HSE06 on r2SCAN geometries run on AlAs (space group F-43m), Zn interstitial at the Al-core 90° Shockley partial dislocation, Burgers vector 1/6⟨112⟩, line along ⟨110⟩, glide plane (111), core structure: glide set, with the double-period reconstruction, one defect per 16.1 Å of line (remark: not checked against measurements) finished: most stable charge state (at the core, Fermi level at mid-gap) = 2 e, most stable charge state (in the bulk, Fermi level at mid-gap) = 2 e, transition level above the bulk valence band (+2/0, in the bulk) = 1.34 eV
r²SCAN run on amorphous oxide with a metal composition of In:Ga:Zn = 1:4:1, O atom (bonded to 1 In and 2 Ga; 3.31 Å from the defect) at an O vacancy holding one H (charge +1; as H on metal; the missing O was bonded to 3 Ga; nearest metals Ga at 1.8 Å, Ga at 2.0 Å, Ga at 2.5 Å, Ga at 3.4 Å and In at 3.6 Å) (remark: not checked against measurements; a learned potential made the glass; without the cell's charged background, about 0.2 eV higher per unit of positive charge; with the core hole its sign may differ) finished: initial-state O 1s binding-energy shift (relative to its element's mean in the defect-free film) = -0.17 eV, initial-state O 1s binding-energy shift (relative to the same atom without the defect) = 0.18 eV
PBEsol run on Co (space group Fm-3m), (11 -1 1) surface, unreconstructed, vicinal to (100) (remark: not checked against measurements) finished: surface energy = 3.0 J/m²
r2SCAN molecular dynamics run on GaP (space group F-43m), primary knock-on phosphorus atom, one 20.6 eV recoil event along [-0.08 -1 -0.75] in a 144-atom cell at 0 K, 4-fold coordinated by Ga, launched 33° from the vector to a bonded neighbour, initial line of flight passing 0.6 Å from the P atom 3.8 Å ahead finished: potential energy over the perfect crystal's (at 39.56 fs) = 11.45 eV, potential energy over the perfect crystal's (at 58.49 fs) = 12.25 eV, potential energy over the perfect crystal's (at 86.59 fs) = 14.58 eV, potential energy over the perfect crystal's (at 133.3 fs) = 15.99 eV, potential energy over the perfect crystal's (at 193.9 fs) = 13.43 eV, potential energy over the perfect crystal's (at 289.72 fs) = 13.80 eV
HSE06 ΔSCF on r2SCAN geometries run on amorphous gallium zinc oxide with an atomic Ga:Zn ratio of 1:5, Ga atom (with a share of the trapped electrons; neighbours O at 1.85, 1.86 and 1.95 Å; nearest metal Zn at 2.45 Å; 1.65 Å from the defect) at an O vacancy (charge 0; the missing O was bonded to 1 Ga and 2 Zn; nearest metals Zn at 1.6 Å, Zn at 1.6 Å, Ga at 1.6 Å, Zn at 3.2 Å and Zn at 3.4 Å) (remark: not checked against measurements; a learned potential made the glass) finished: core-level Ga 2p binding-energy shift (relative to its element's mean in the defect-free film) = -0.17 eV
ωB97M-V//ωB97X-D3(BJ) run on the gas-phase ion-pair formation e⁻ + GeCl(NMe2)2 → GeCl(NMe2)⁻ + NMe2⁺ (rearranged) + e⁻ (remark: not checked against measurements) finished: thermochemical threshold energy at 0 K = 6.07 eV
LAK on r2SCAN geometries run on amorphous oxide with a metal composition of In:Ga:Zn = 2:1:3, Zn atom (bonded to 4 O; to 5 O without the defect; 2.56 Å from the defect) at an O vacancy with one H 2.2 Å away (charge -1; as H on metal; the missing O was bonded to 1 Ga and 2 Zn; the metals nearest to the vacant site are In at 1.6 Å, In at 1.8 Å, Ga at 2.5 Å, Zn at 2.6 Å and Zn at 3.2 Å) (remark: such values missed their lab check; a learned potential made the glass; the structure isn't a minimum in HSE06; metals trap two of the electrons, and in HSE06 such forms are almost never as stable as charge +1; includes a lasting rearrangement of the glass) finished: quadrupole coupling C_Q of ⁶⁷Zn = 11.0 MHz
rev-vdW-DF2 run on cleavage of SiH2I2* into SiHI2* + H* on a CoSi2(111) slab terminated by Si and pre-covered by 0.7 iPr-dad per nm², 1.49 nm² cell, iPr-dad: 1,4-diisopropyl-1,4-diazabutadiene (remark: this method missed its lab check on clean surfaces' barriers; the saddle is mainly another motion than the bond's breaking; the clean surface's cell may differ in width; the clean surface's value is doubtful) finished: energy of the transition state less that on the clean surface, both relative to the gas = -0.11 eV
HSE06 run on GaAs, nearest-neighbor Ga_As–Te_As pair, lowest-energy configuration for each charge state (remark: the spin is unsure) finished: lowest principal value of the elastic dipole (positive if it expands the crystal) (charge +1, Fermi level at the valence band top) = 4.2 eV, middle principal value of the elastic dipole (positive if it expands the crystal) (charge +1, Fermi level at the valence band top) = 12.4 eV, highest principal value of the elastic dipole (positive if it expands the crystal) (charge +1, Fermi level at the valence band top) = 13.0 eV
r2SCAN+rVV10 on rescaled rev-vdW-DF2 geometries run on Al in place of one Ta atom 0.6 Å below the N-terminated ε-TaN(10-11) surface (remark: the same calculation in rev-vdW-DF2 missed its lab check on pure metals) finished: substitution energy (Al taken from solid Al, Ta returned to solid Ta) = 0.34 eV, segregation energy (from the like site 3.7 Å deep, negative if this site is favored) = -1.61 eV
r2SCAN+rVV10 run on perovskite BaTiO3 with 1 Bi for Ba and 1 Li for Ba in 8 formula units, lowest arrangement found, stress-free, space group P4mm, pseudocubic axes a ≤ b ≤ c (remark: not checked against measurements; includes local shifts around the defects) finished: mean polar displacement of Ti along a = 0.000 Å, mean polar displacement of Ti along b = 0.000 Å, mean polar displacement of Ti along c = 0.244 Å
r²SCAN run on amorphous gallium zinc oxide with an atomic Ga:Zn ratio of 1:2, O atom (bonded to 2 Ga and 2 Zn; to 2 Ga and 1 Zn without the defect; 3.67 Å from the defect) at interstitial H (charge -1; as H on metal; nearest metals Ga at 1.7 Å, Zn at 1.7 Å, Ga at 2.6 Å, Zn at 2.9 Å and Zn at 3.3 Å) (remark: not checked against measurements; a learned potential made the glass; usually not the lowest form at this charge; without the cell's charged background, about 0.2 eV higher per unit of positive charge; with the core hole its sign may differ) finished: initial-state O 1s binding-energy shift (relative to its element's mean in the defect-free film) = 0.33 eV, initial-state O 1s binding-energy shift (relative to the same atom without the defect) = 0.33 eV
PBEsol on r2SCAN geometries run on MoC (space group P-6m2), calcium diffusion via vacancies, on the Mo sublattice, in a pair with one Mo vacancy (remark: not checked against measurements; the host rearranges differently round the pair and the lone vacancy) finished: solute-vacancy binding energy (positive if they attract) = 1.89 eV
HSE06 run on a C vacancy near the interface of SiO2 on the polar faces of 4H-SiC (model 3), 1.2 Å into the 4H-SiC from interface 1, the Si face, (0001), of 4H-SiC against SiO2, at a site bonded to 4 Si, Fermi level at the VBM of 4H-SiC, against graphite (remark: one site in one model; not converged with the cell's size; not checked against measurements) finished: formation energy (charge -2) = 9.87 eV
r²SCAN run on S diffusion along the coincidence interface of Rh(111) with bcc Ta(110), 6:5 surface cells in registry, relative rotation 19.5°, tantalum strained by -0.4% and -2.4% (remark: this method missed its lab check; an idealized interface) finished: energy of the substitutional S above the most stable state of S there = 0.00 eV
r²SCAN run on excess carbon atom in a-Ru80P20, ensemble average over cells (remark: not checked against measurements; a learned potential made the glass) finished: zero-point correction to the activation energy of diffusion = -0.01 eV
r2SCAN on HSE06 geometries run on h-BN, nearest-neighbor Be_B–V_N pair, at the measured lattice, charge -1, spin 1/2, about C2v symmetry, nucleus: Be with 2 N at 1.58 Å, part of the defect, 2.23 Å from the atom with the most spin finished: isotropic ⁹Be hyperfine coupling a = 3.10 MHz, axial ⁹Be hyperfine coupling b (A∥ = a + 2b) = -0.67 MHz, net spin on the atom (in its Voronoi cell) = 0.078 electrons
transition-state theory with Eckart tunneling on PW6B95-D3(BJ)//ωB97X-D3(BJ) run on gas-phase reaction TaBr2F3 + HF → TaBrF4 + HBr (remark: the same calculation in ωB97M-V missed its lab check on rates; overstated, as the saddle lies below the reactants) finished: log10 of the rate constant in cm³ molecule⁻¹ s⁻¹ (100 °C, high-pressure limit) = -13.0, log10 of the rate constant in cm³ molecule⁻¹ s⁻¹ (200 °C, high-pressure limit) = -13.0, log10 of the rate constant in cm³ molecule⁻¹ s⁻¹ (300 °C, high-pressure limit) = -13.0, log10 of the rate constant in cm³ molecule⁻¹ s⁻¹ (400 °C, high-pressure limit) = -13.0
PBEsol run on GaN(10-10) passivated with one NH2 group on every outermost Ga and one H atom on every outermost N, band of the scissor of NH2 bonded to Ga (2 modes per cell) at the reacting site after the step N-H* + HfCl4 → N-HfCl3* + HCl, in-plane cell area of 1.0 nm² (remark: the product may have lower forms) finished: harmonic wavenumber (intensity-weighted mean) = 1529 cm-1
r2SCAN ΔSCF run on AlN, nearest-neighbor B_Al–Sc_Al pair, charge 0, atom: N with 1 B at 1.62 Å, 2 Al at 1.91 to 1.92 Å and 1 Sc at 2.08 Å, 1.6 Å from the defect (remark: such values missed their lab check) finished: core-level N 1s binding-energy shift (relative to the perfect crystal) = -0.15 eV, initial-state part of the N 1s shift (relative to the perfect crystal) = 0.05 eV, final-state (screening) part of the N 1s shift (relative to the perfect crystal) = -0.20 eV
optB88-vdW on rev-vdW-DF2 geometries run on bare rutile GeO2(110), ordered monolayer of the phosphonic acid C6H7O3P (R-PO(OH)2 → RPO3H* + H*, R = phenyl, H* on a surface anion), 4.2 molecules per nm², 3 per cell (remark: this kind of calculation missed its lab check; sensitive to the slab's thickness; such changes were mostly too negative; not every molecule is bonded to the surface; protons moved, so the layer isn't quite the equation's product) finished: change in work function on coating (the step in the vacuum level, with no band bending) = -3.04 eV
r2SCAN+rVV10 run on amorphous InGaZnO4 with 6.9 OH/nm², band of the bend of OH bonded to Hf and In (the lower in wavenumber of 2 such; one mode per cell) at the reacting site after the step O-HfCl3* + H2O → O-HfCl2(OH)* + HCl (earlier: HfCl4 binds at O-H and loses Cl as HCl), in-plane cell area of 1.2 nm² (remark: such values missed their lab check in r2SCAN+rVV10; one small patch, and a learned potential made the glass; other bonds also changed, which the equation doesn't show; the product may have lower forms; less sure, as it couples to atoms that were held) finished: harmonic wavenumber = 452 cm-1
r2SCAN molecular dynamics run on MgO(100), initially bare, with O swapped for 2 Cl at 2.8 nm⁻², recoil ejection of Mg from the surface, outward normal kick of 11.14 eV, Mg site with 1 Mg-O and 3 Mg-Cl bonds to the surface, 0.40 Å down from the uppermost atom, 1.41 nm² surface cell at 0 K, one trajectory finished: magnetic moment within the Mg's atomic spheres (at 50.97 fs) = 0.21 μB, magnetic moment within the Mg's atomic spheres (at 64.21 fs) = 0.21 μB, magnetic moment within the Mg's atomic spheres (at 77.35 fs) = 0.13 μB, magnetic moment within the Mg's atomic spheres (at 95.06 fs) = 0.08 μB
rev-vdW-DF2 run on the reaction SiHCl3* → SiHCl2* + Cl* on Si-terminated tetragonal MoSi2(112) precovered with 14.5 F per nm², 1.24 nm² cell (remark: not checked against measurements; the surface itself rearranges; the layer rearranges into a higher form than its reference, and a lower one may exist; an adsorbed state may be short-lived; the layer has a lower arrangement that the search missed; may include a further rebuilding of the surface) finished: reaction energy (each species adsorbed separately) = 0.70 eV